We ran r²SCAN on orthorhombic BiAlO3 (No. 26) and found that its nearest-neighbour Al–O distance is 1.80 angstrom and its nearest-neighbour Bi–O distance is 2.21 angstrom.